Q: What does PBEsol give for the band of the Si-O stretch of OH bonded to Si (2 modes per cell) at the reacting site before the step Hf-O-H* + InMe3 → Hf-O-InMe2* + CH4 (earlier: HfCl4 binds at O-H and loses Cl as HCl, then H2O replaces the grafted group's Cl with OH, releasing HCl (three times)) on α-cristobalite SiO$_2$(101) slab bearing 4.9 single silanols (≡Si-OH) per square nanometer of surface (cell area 1.6 nm²) (remark: not checked against measurements)?
A: The integrated IR absorption intensity per cell, polarised along the surface normal is 67 km/mol.

Q: What does rev-vdW-DF2 give for the band of the rock of CH3 bonded to Si (mixed with the antisymmetric Si-C stretch of CH3 bonded to Si; the 3rd highest in wavenumber of 3 such; 2 modes per cell) at the reacting site after the step Si-H* + SiMe3Cl → Si-SiMe3* + HCl on H-terminated Si(100)-(2×1) (one H per dimer atom) (cell area 1.2 nm²) (remark: not checked against measurements; the product may have lower forms)?
A: The integrated IR absorption intensity per cell, polarised along the surface normal is 0.1 km/mol.

Q: What does PBEsol give for the band of the antisymmetric deformation of CH3 bonded to Si (6 modes per cell) at the reacting site after the step O-H* + SiMe3(NMe2) → O-SiMe3* + HNMe2 on (OH + H)/AlN(10$\bar{1}$0) at full coverage (one OH atop each surface Al, one H atop each surface N) (cell area 0.9 nm²) (remark: not checked against measurements; the product may have lower forms)?
A: The integrated IR absorption intensity per cell, polarised along the surface normal is 6.8 km/mol.

Task: estimate the rev-vdW-DF2 result for the band of the antisymmetric Si-H stretch of SiH3 bonded to Ge (2 modes per cell) at the reacting site after the step SiH4(g) → SiH3* + H* (at the two atoms of one dimer (bare Ge and bare Ge)) on Ge(001)-(2×1) slab with the remaining surface sites passivated by chlorine (cell area 2.6 nm²) (remark: not checked against measurements; the product may have lower forms).
Answer: integrated IR absorption intensity per cell, polarised along the surface normal 1.1 km/mol

Task: estimate the rev-vdW-DF2 result for the band of the Zn-O stretch of O bonded to Ga, In and Zn (mixed with the In-O stretch of O bonded to Ga, In and Zn; skeletal bend at Ga bonded to five O; one mode per cell) at the reacting site before the step O-H* + O-ZnEt* → (O)2Zn* + C2H6 (earlier: ZnEt2 binds at O-H and loses Et as C2H6) on amorphous InGaZnO$_4$ with 6.9 OH/nm² (cell area 1.2 nm²) (remark: not checked against measurements; one small patch, and a learned potential made the glass).
Answer: integrated IR absorption intensity per cell, polarised along the surface normal 79 km/mol

Task: estimate the rev-vdW-DF2 result for the band of the O-H stretch of weakly hydrogen-bonded OH bonded to two Hf (the lower in wavenumber of 2 such; one mode per cell) at the reacting site after the step O-H* + (O)2HfCl2* → (O)3HfCl* + HCl (earlier: HfCl4 binds at O-H and loses Cl as HCl, then the grafted group loses Cl as HCl to another O-H; one surface proton had also moved) on hydroxylated m-HfO$_2$(001) with 7.6 bridging OH/nm² (cell area 1.1 nm²) (remark: not checked against measurements; the product may have lower forms).
Answer: integrated IR absorption intensity per cell, polarised along the surface normal 7.8 km/mol

Q: What does rev-vdW-DF2 give for the band of the rock of SH2 bonded to Zn (mixed with the wag of SH2 bonded to Zn; 2 modes per cell) at the reacting site after the step S-H* + SiMe3(NMe2) → S-SiMe3* + HNMe2 on zinc-blende ZnS(110) slab bearing two intact H$_2$S, one SH and one H for every three surface Zn atoms (cell area 1.2 nm²) (remark: not checked against measurements; the product may have lower forms)?
A: The integrated IR absorption intensity per cell, polarised along the surface normal is 0.3 km/mol.

Q: What does r2SCAN+rVV10 give for the band of the bend of OH bonded to two Al (mixed with the symmetric N-C stretch of CH3 bonded to N; rock of CH3 bonded to N; the higher in wavenumber of 2 such; one mode per cell) at the reacting site before the step O-H* + O-SiMe2(NMe2)* → (O)2SiMe2* + HNMe2 (earlier: SiMe2(NMe2)2 binds at O-H and loses NMe2 as HNMe2) on hydroxylated α-Al$_2$O$_3$(0001) surface with 15.3 bridging OH groups per nm² (cell area 1.4 nm²) (remark: not checked against measurements)?
A: The integrated IR absorption intensity per cell, polarised along the surface normal is 5.8 km/mol.

Q: What does rev-vdW-DF2 give for the band of the skeletal bend at C bonded to two C, Co and N (mixed with the skeletal bend at CH bonded to two C and Co; the 2nd highest in wavenumber of 3 such; one mode per cell) at the reacting site after the step aniline → NHPh* + H* (aniline dissociates at a bond to H) on clean Co(0001) surface (cell area 0.8 nm²) (remark: not checked against measurements; the product may have lower forms)?
A: The integrated IR absorption intensity per cell, polarised along the surface normal is 0.4 km/mol.

Q: What does PBEsol give for the band of the scissor of NH2 bonded to Hf (mixed with the scissor of NH2 bonded to Si; one mode per cell) at the reacting site before the step N-Hf(NH2)(NMe2)2* + NH3 → N-Hf(NH2)2(NMe2)* + HNMe2 (earlier: Hf(NMe2)4 binds at N-H and loses NMe2 as HNMe2, then NH3 replaces the grafted group's NMe2 with NH2, releasing HNMe2) on (0001)-oriented β-Si$_3$N$_4$ with 6.0 NH$_2$ and 6.0 NH surface species per nm² (cell area 1.5 nm²) (remark: not checked against measurements)?
A: The integrated IR absorption intensity per cell, polarised along the surface normal is 4.8 km/mol.

Q: What does PBEsol give for the band of the bend of CH bonded to two C, Ir and Pt (mixed with the rock of CH2 bonded to C and Ir; the 5th highest in wavenumber of 5 such; 3 modes per cell) at the reacting site after the step Pt(MeCp)Me3 → C9H15Pt* + H* (Pt(MeCp)Me3 dissociates at a C-H bond of the ring's methyl) on bare Ir(111) (1.0 nm² cell) (remark: not checked against measurements; the product may have lower forms)?
A: The integrated IR absorption intensity per cell, polarised along the surface normal is 19 km/mol.

Q: What does PBEsol give for the band of the rock of NH2 bonded to two Mo (mixed with the twist of NH2 bonded to two Mo; the higher in wavenumber of 2 such; one mode per cell) at the reacting site after the step NH3 → NH2* + H* (NH3 dissociates at a bond to H) on Mo(110) with a (2×1) half-layer of O in threefold hollows (cell area 1.1 nm²) (remark: not checked against measurements; the product may have lower forms)?
A: The integrated IR absorption intensity per cell, polarised along the surface normal is 0.0 km/mol.

Q: What does PBEsol give for the band of the antisymmetric C-H stretch of CH3 bonded to Ru (2 modes per cell) at the reacting site after the step Pt(MeCp)Me3 → Pt(MeCp)Me2* + Me* on Ru(0001) covered by a quarter monolayer of hcp-hollow O in a (2×2) structure (cell area 1.0 nm²) (remark: not checked against measurements; the product may have lower forms)?
A: The integrated IR absorption intensity per cell, polarised along the surface normal is 0.1 km/mol.

Task: estimate the PBEsol result for the band of the bend of CH bonded to two C and Ru (mixed with the C-C stretch of CH bonded to two C and Ru; the 3rd highest in wavenumber of 6 such; 2 modes per cell) at the reacting site after the step RuCp2 → Ru(C5H5)* + C5H5* on bare Ta(110) (1.2 nm² cell) (remark: not checked against measurements; the product may have lower forms).
Answer: integrated IR absorption intensity per cell, polarised along the surface normal 0.1 km/mol

Task: estimate the rev-vdW-DF2 result for the band of the Mo-F stretch of F bonded to Mo and Rh (the higher in wavenumber of 2 such; one mode per cell) at the reacting site after the step MoF6 → MoF5* + F* on clean Rh(111) surface (cell area 1.0 nm²) (remark: not checked against measurements; the product may have lower forms).
Answer: integrated IR absorption intensity per cell, polarised along the surface normal 21 km/mol

Task: estimate the PBEsol result for the band of the antisymmetric Si-B stretch of BH2 bonded to two Si (mixed with the motion of the slab's own bonds; one mode per cell) at the reacting site after the step B2H6(g) → BH3* + BH3(g) (at the two atoms of one dimer (bare Si and bare Si)) on otherwise H-covered Si0.25Ge0.75(001)-2×1 (2.5 nm² cell) (remark: not checked against measurements; the product may have lower forms).
Answer: integrated IR absorption intensity per cell, polarised along the surface normal 0.2 km/mol